DFT results

Formula; Space group; Theory; Electron effective mass [m0]
Cs5NaH4F2; Cmmm; r2SCAN; 1.02